Within r²SCAN, the (100) surface of AgPtAsS2 (space group Cmc21) (ending in AgPtAsS2 over AgPtAsS2) is found to have a direction-averaged surface stress (tensile positive) of 0.9 N/m.
Within r2SCAN+rVV10 with HSE06 band edges, C_Sb in zinc blende GaSb is found to have a (0/-1) CTL above the VBM of 0.02 eV and a (0/-1) CTL below the CBM of 0.86 eV.
Zr_Y in YSi3N5 (space group P2_12_12_1, orthorhombic) (in the growth regime where the defect forms most readily) was studied in r2SCAN with HSE06 band edges, where its E_form at the VBM (q = +1) equals -1.02 eV, its E_form at the VBM (q = 0) equals 2.35 eV, its E_form at the VBM (q = -1) equals 6.54 eV, its E_form at the VBM (q = -2) equals 11.01 eV and its E_form at the VBM (q = -3) equals 15.77 eV.
Within r²SCAN, a small hole polaron in orthorhombic ZnGeN2 (remark: no self-trapped carrier was found) is found to have a trapping energy of 0.00 eV.
CoBO3 (space group R-3c, rhombohedral) was studied in r2SCAN with HSE06 band edges (remark: only lower bounds), where its Fermi-level limit for hole doping measured upward from the top of the valence band equals -0.61 eV and its n-type doping limit below the CBM equals -0.38 eV.
Within r²SCAN, the (001) surface plane of orthorhombic Cu3YBa2O7 (Ba-terminated, with O beneath and, on the other side, Cu-terminated, with 2 O beneath) is found to have a γ_avg of 0.77 J m⁻² and an average of the principal surface stresses (mean of both faces, tension positive) of 1.6 N/m.
Ho_Al in Al4C2SeS (space group I-4, tetragonal) was studied in r2SCAN with HSE06 band edges, where its N_unpaired (excluding 4f, q = +2) equals 0.00, its N_unpaired (excluding 4f, q = +1) equals 1 and its N_unpaired (excluding 4f, q = 0) equals 0.00.
Sm_Sr in monazite-type SrSeO4 was studied in HSE06 (remark: 4f levels left out), where its (+1/-1) CTL above the VBM equals 4.52 eV and its (+1/-1) CTL below the CBM equals 1.44 eV.
A statistically disordered mixed crystal of Ti0.05Hf0.95O2 (space group P2_1/c, monoclinic) was studied in HSE06, where its calculated E_gap with SO coupling equals 4.59 eV.
Within r2SCAN+U, the (110) surface plane of Mn2ZnF6 (space group P4_2/mnm, tetragonal) (terminated by 3 F, with Zn2Mn4F6 beneath) is found to have an E_surf of 0.57 J m⁻².
Ti_Al in Al3DyCl12 (space group P3_112, trigonal) (Wyckoff 6c, x = 0.03, y = 0.44, z = 0.27) was studied in r2SCAN+rVV10 with HSE06 band edges, where its E_ZPL (electron capture, initial charge +1) equals 3.19 eV, its structural relaxation energy after a defect of charge +1 captures an electron equals 0.69 eV, its average phonon energy ⟨ħω⟩ for electron trapping at a defect of charge +1 equals 34 meV, its Huang–Rhys factor (lower bound) for electron capture in the +1 charge state equals 20.4, its classical electron capture barrier for charge state +1 equals 2.26 eV and its emission peak energy for radiative electron capture in charge state +1 equals 2.50 eV.
Within r2SCAN+rVV10 with HSE06 band edges, Cd_Se in wurtzite CdSe (in the growth regime where the defect forms most readily) is found to have a ΔHf (EF = E_VBM + Eg/2) of 1.37 eV.